Computed values

Crystal & Space group & Case & Method & Result \\
\hline
CdSnGe2P3As & P1 & - & HSE & theoretical band gap 0.00 eV \\
SrLa2Te2F4 & I4/mmm & - & r²SCAN & direction-averaged hole mass m_h (harmonic mean) 0.466 m0; isotropic shear modulus μ (Hill approximation) 38.75 GPa; VRH Young's modulus 98.31 GPa; elastic modulus C11 125.4 GPa; elastic modulus C12 50.90 GPa \\
Ca5TaSb3O15 & P3m1 & - & TPSSh & theoretical minimum direct band gap 2.706 eV \\
CuGaSi2O6 & R3 & (0001) in-plane biaxial strain of +2% & GGA-PBEsol & average volume per atom 9.1 Å3/atom \\